{"formula": "LiRuF6", "sg": "R-3", "xc": "Boltzmann equation in r2SCAN", "r2SCAN BTE coherent share of κ_lat at room temperature [%]": 17.00, "⟨Γ/ω⟩ (phonon BTE, r2SCAN, 300 K) [%]": 7.20}
{"formula": "Mn5(AsO4)3Cl", "sg": "P63/m, #176", "xc": "r2SCAN+U", "mass density [g cm⁻³]": 4.56, "energy relative to the most stable decomposition products [meV atom⁻¹]": 3}
{"formula": "SnV2O6", "sg": "P-31m, #162", "case": "(0001) facet", "xc": "r2SCAN meta-GGA", "work function φ [eV]": 5.03}
{"formula": "Ag2ZnSiTeS3", "sg": "Cm", "xc": "r2SCAN meta-GGA", "magnetization M [Bohr magnetons per atom]": 0.00}
{"formula": "BaRu2O6", "sg": "P-31m, #162", "case": "(10-11) facet", "xc": "r2SCAN meta-GGA", "E_vac − E_VBM [eV]": 5.38}
{"formula": "MnFeSn4", "sg": "I422, #97", "xc": "r2SCAN+rVV10", "calculated energy gap [eV]": 0.00}
{"formula": "Al7BN8", "sg": "Cm, #8", "xc": "Boltzmann equation in r2SCAN", "ratio of maximum to minimum directional lattice thermal conductivity at room temperature from the Boltzmann transport equation with the r2SCAN functional": 1.23, "r2SCAN BTE phonon thermal conductivity κph in the direction of poorest heat conduction at room temperature [W m⁻¹ K⁻¹]": 47.08, "⟨Γ/ω⟩ (phonon BTE, r2SCAN, 300 K) [%]": 0.60, "lattice thermal conductivity (κxx + κyy + κzz)/3 at room temperature in r2SCAN [W m⁻¹ K⁻¹]": 50.9}
{"formula": "Gd2SnI2", "sg": "R-3m, #166", "case": "temperature: 300, mass of: Sn, mass: 12.0", "xc": "Boltzmann equation in r2SCAN+rVV10, with Sn's mass set to 12", "remark": "without scattering by spins", "phonon thermal conductivity along the b axis at room temperature from r²SCAN Boltzmann transport calculations with the mass of one atomic species modified [W m⁻¹ K⁻¹]": 5.13, "c-axis lattice thermal conductivity at room temperature from the Boltzmann transport equation in r2SCAN with the atomic mass of one element altered [W m⁻¹ K⁻¹]": 0.89}
{"formula": "Mg3TeO6", "sg": "R-3, #148", "case": "temperature: 300", "xc": "HSE06 hybrid DFT", "largest principal value of the lattice thermal conductivity tensor at room temperature (HSE06, phonon BTE) [W m⁻¹ K⁻¹]": 7.57, "Tr(κL)/3 of the isotope-pure crystal at room temperature from the phonon Boltzmann equation with HSE06 [W m⁻¹ K⁻¹]": 7.63, "fraction of the scattering of heat-carrying phonons arising from four-phonon (4ph) processes in an HSE06 Boltzmann transport calculation at room temperature [%]": 5.8, "phonon MFP at 50% of cumulative κL at room temperature from the HSE06 Boltzmann transport equation [nm]": 36.9, "BTE-calculated a-axis lattice thermal conductivity κL at room temperature at the HSE06 level [W m⁻¹ K⁻¹]": 7.54, "κph,b (300 K, HSE06 BTE) [W m⁻¹ K⁻¹]": 7.54}
{"formula": "melilite-type Y2Be2GeO7", "case": "(201) facet", "xc": "r2SCAN meta-GGA", "γ_surf [J m-2]": 1.33}
{"formula": "Nb2FeB2", "sg": "P4/mbm, #127", "case": "(110) facet", "xc": "r2SCAN meta-GGA", "γ_surf [J m-2]": 3.35}
{"formula": "RhSi", "sg": "Pnma, #62", "xc": "r2SCAN, Reuss's bound at 300 K", "r2SCAN Reuss-averaged bulk modulus at room temperature [GPa]": 191.1}
{"formula": "ZnCoF6", "sg": "R-3, #148", "xc": "r2SCAN meta-GGA", "magnetization M [Bohr magnetons per atom]": 0.00}
{"formula": "W2AlSi3", "sg": "P4mm, #99", "xc": "the bands' velocities (r2SCAN, with PBEsol's spin-orbit correction)", "r²SCAN intraband plasma frequency with spin-orbit coupling correction, if any [eV]": 3.59}
{"formula": "TiTa3N4", "sg": "Pm-3m, #221", "xc": "r2SCAN meta-GGA", "E_f [eV per atom]": -1.24}
{"formula": "Pt3GaB", "sg": "R32", "xc": "r2SCAN meta-GGA", "cell volume per atom [Å^3/atom]": 14.7}
{"formula": "Mn3WO6", "sg": "R-3, #148", "xc": "r2SCAN+U", "remark": "without scattering by spins", "lattice thermal conductivity along the a axis at room temperature from the Boltzmann transport equation with r2SCAN+U [W m⁻¹ K⁻¹]": 2.15, "b-axis lattice thermal conductivity κl at room temperature from Boltzmann transport theory at the r²SCAN+U level [W m⁻¹ K⁻¹]": 2.15, "c-axis lattice thermal conductivity at room temperature from the Boltzmann transport equation with r2SCAN+U [W m⁻¹ K⁻¹]": 1.86, "phonon thermal conductivity κph in the direction where it is highest, from the Boltzmann equation with r2SCAN+U at room temperature [W m⁻¹ K⁻¹]": 2.15, "average lattice thermal conductivity of the isotopically pure crystal at room temperature (BTE, r2SCAN+U) [W m⁻¹ K⁻¹]": 2.05}
{"formula": "MgS", "sg": "F-43m", "xc": "Boltzmann equation in r2SCAN+rVV10", "ratio of maximum to minimum directional lattice thermal conductivity at room temperature from the Boltzmann transport equation with the r2SCAN functional": 1.00, "r2SCAN BTE phonon thermal conductivity κph in the direction of poorest heat conduction at room temperature [W m⁻¹ K⁻¹]": 41.91, "average frequency-normalised phonon broadening at room temperature from r2SCAN including dispersion interactions [%]": 0.7, "isotropic average of the lattice thermal conductivity tensor at room temperature (Boltzmann transport, r2SCAN meta-GGA) [W m⁻¹ K⁻¹]": 41.91}
{"formula": "AsTeS3", "sg": "P21/m, #11", "xc": "r2SCAN+rVV10", "E_f [eV per atom]": 0.05}
{"formula": "CuZn2GaTe4", "sg": "I-42m, #121", "case": "temperature: 300", "xc": "HSE06 hybrid DFT", "largest principal value of the lattice thermal conductivity tensor at room temperature (HSE06, phonon BTE) [W m⁻¹ K⁻¹]": 10.98, "Tr(κL)/3 of the isotope-pure crystal at room temperature from the phonon Boltzmann equation with HSE06 [W m⁻¹ K⁻¹]": 10.85, "fraction of the scattering of heat-carrying phonons arising from four-phonon (4ph) processes in an HSE06 Boltzmann transport calculation at room temperature [%]": 15.0, "phonon MFP at 50% of cumulative κL at room temperature from the HSE06 Boltzmann transport equation [nm]": 180.2, "BTE-calculated a-axis lattice thermal conductivity κL at room temperature at the HSE06 level [W m⁻¹ K⁻¹]": 10.44, "κph,b (300 K, HSE06 BTE) [W m⁻¹ K⁻¹]": 10.44}
{"formula": "BaAgSeF", "sg": "P4/nmm", "xc": "r2SCAN meta-GGA", "magnetization M [Bohr magnetons per atom]": 0.00}
{"formula": "Na3Cu2FeO6", "sg": "C2/m, #12", "case": "temperature: 300", "xc": "HSE06 hybrid DFT", "remark": "without scattering by spins", "largest principal value of the lattice thermal conductivity tensor at room temperature (HSE06, phonon BTE) [W m⁻¹ K⁻¹]": 6.73, "Tr(κL)/3 of the isotope-pure crystal at room temperature from the phonon Boltzmann equation with HSE06 [W m⁻¹ K⁻¹]": 4.42, "BTE-calculated a-axis lattice thermal conductivity κL at room temperature at the HSE06 level [W m⁻¹ K⁻¹]": 3.66, "κph,b (300 K, HSE06 BTE) [W m⁻¹ K⁻¹]": 6.73, "c-axis lattice thermal conductivity at room temperature from the Boltzmann transport equation with HSE06 [W m⁻¹ K⁻¹]": 2.80}
{"formula": "CuZn2AlS4", "sg": "I-42m", "xc": "r2SCAN meta-GGA", "hydrostatic piezoelectric strain constant [pC/N]": 0.0, "largest shear piezoelectric strain constant [pC/N]": 3.1, "highest piezoelectric coupling k² for thickness-shear vibration [%]": 0.7, "clamped piezoelectric film sensing FoM [GV/m]": 2.2}
{"formula": "mitrofanovite Pt3Te4", "sg": "R-3m, #166", "xc": "the bands' velocities (r2SCAN, with PBEsol's spin-orbit correction)", "r²SCAN intraband plasma frequency with spin-orbit coupling correction, if any [eV]": 3.77}